Computed values

When Sn2Si2Ge3C in R3m, no. 160 is calculated with r2SCAN (remark: doubtful: it includes the strain energy of another functional's geometry), the mixing energy relative to SnSiGe2 and SnSiC2 in the R3m structure is 120.2 meV/atom.
We ran HSE06@PBE on the (100) surface of LaSiGeTaO8 in I-4m2 (6.9 Å film) and found that its theoretical VBM–CBM gap is 4.82 eV.
We ran r2SCAN on the (001) face of NiCr2Te4 in C2/m, no. 12 (11.9 Å thin film) (remark: doubtful: it includes the strain energy of another functional's geometry) and found that its surface formation energy is 0.92 J/m².
We ran PBE on the (001) face of IrCoGeSi in P2_1, no. 4 (14.3 Å thin film) and found that its surface formation energy is 1.40 J/m².
When neutral antisite Ta on the W sublattice in Ta3WN4 in P-6m2, no. 187 (cell size N_atoms = 32) is calculated with WC, the mean density of states in a window of roughly ±0.4 eV centred on EF is 0.220 states/eV per atom.
When the (11-20) face of ScNb in P-6m2, no. 187 (6.1 Å thin film) is calculated with PBE, the mean nearest-neighbor separation is 2.797 angstrom, the separation of the film's two opposite outermost atomic planes is 4.953 angstrom and the shortest interatomic distance is 2.649 angstrom.
We ran SevenNet-0 (machine-learned potential) on the (110) face of antifluorite dilithium telluride (11.5 Å thin film) and found that its surface formation energy is 0.32 J/m².
When the (110) face of Fe2CoNi in P4/mmm, no. 123 (8.1 Å thin film) is calculated with EAM (force field) (remark: doubtful: the cells may differ in a second way, such as a distortion that only some of them made, so their differences needn't come from the stated change), the surface formation energy is 1.66 J/m².
We ran PET-OMat-S (machine-learned potential) on the (110) face of WMoGe2Si2 in P4mm, no. 99 (7.0 Å thin film) and found that its surface formation energy is 1.72 J/m².
When the (110) face of Ni2ZnCu in Fm-3m, no. 225 (4.0 Å thin film) is calculated with PET-OMat-S (machine-learned potential), the surface formation energy is 1.61 J/m².
When CoPt3Si4 in Pm, no. 6 is calculated with r2SCAN, the theoretical VBM–CBM gap is 0.00 eV.
When the (100) surface of Pt2GeSi in Pmn21 (7.3 Å film) is calculated with PBEsol, the workfunction is 4.88 eV.
When a sheet of GeSSe in P3m1 (1 layer) is calculated with PBE+D3(BJ), the energy of cleavage is 0.37 J/m².
When the (11-20) face of LaAuO2 in R-3m, no. 166 (5.8 Å thin film) is calculated with PBEsol+D3, the ionization energy is 3.63 eV.
When an ultrathin sheet of BiSbSe3 in R3m, no. 160 (2-layer) is calculated with HSE06, the theoretical VBM–CBM gap is 0.69 eV.
When the (11-20) face of CaBe2CS in P3m1, no. 156 (6.9 Å thin film) is calculated with HSE06@PBE, the ionization energy is 3.99 eV.